DFT results

crystal; symmetry; system; functional; remark; mean electron effective mass [electron masses]
Mg3Zn3W2N8; Pm; -; mBJ; -; 1.93
GaAlPAs; No. 25; under uniaxial strain of -2.4% in the [010] direction; rSCAN; -; 0.35
ZnSnO2; No. 129; -; r²SCAN+D3(BJ); -; 0.36
GeSe; -; nanosheet, -0.8% in-plane uniaxial strain perpendicular to the shortest lattice vector; PBEsol; -; 0.31
B1 SrS; -; under uniaxial strain of +3% in the [001] direction; PBEsol+D3(BJ); doubtful; 0.40
Bi2S3; -; sheet; LDA; -; 0.26
Na4Br3Cl; No. 221; (001) in-plane biaxial strain of +2%, no out-of-plane cell relaxation; r2SCAN; -; 0.35
CdSnO3; No. 155; with the lattice vectors of ZnSnO3; PBEsol; -; 0.21
HfSn2TiO8; C2/m; -; WC; -; 0.51
GeSiN2O; P21; -3% biaxial strain in the (100) plane; GLLB-SC; -; 0.45
Cs2YAgCl6; No. 225; +2% isotropic strain within the (001) plane; PBEsol; -; 0.37
HPbOCl; No. 62; -; rev-vdW-DF2; -; 0.86
BaAl2HfO6; No. 44; -; PBE; -; 1.58
Al2SeS; No. 160; -; r²SCAN+rVV10; -; 0.50
GeSi5C6; No. 156; with the lattice vectors of SnSi5C6; LDA; -; 0.46
SiSe2; No. 122; with the lattice vectors of GeSe2; RPBE; doubtful; 0.78
La2ZnSiO6; No. 123; -; optB88-vdW; -; 0.63
NbBr5; No. 87; -; optB88-vdW; -; 0.99
Se; No. 152; -; PBE+D3(BJ); -; 0.10
Pb3Ge2Te5; No. 166; +2% isotropic strain within the (10-10) plane; LDA; doubtful: the gap is so narrow that the bands may be inverted; 0.11
SrSnPCl; R3m; -; revTPSS; -; 0.44
InGa2Al2P5; R3m; +3% biaxial strain in the (11-20) plane; PBEsol; -; 0.11
Sr2HfTiO6; No. 38; -3% isotropic strain within the (001) plane; PBE; doubtful; 2.53
Sr2ZrHfO6; No. 38; -; LDA; -; 0.65
LaAl2BO6; R32; -; PBE; -; 0.44
RbKTa2O6; No. 38; -; PBEsol; -; 0.39
Ge3Sn3N8; No. 9; -; PBE; -; 0.16
In2GaAlP4; Pmm2; -; PBE; -; 0.10
Sc3AlO6; No. 146; -; LDA; doubtful; 2.49
KNaSbNbO6; No. 216; +1.5% isotropic strain within the (110) plane; mBJ; doubtful; 0.34
BVO4; No. 82; +1.6% strain along [110], no Poisson relaxation; PBEsol; -; 2.56
GeSiO4; No. 13; -; PBE; -; 0.31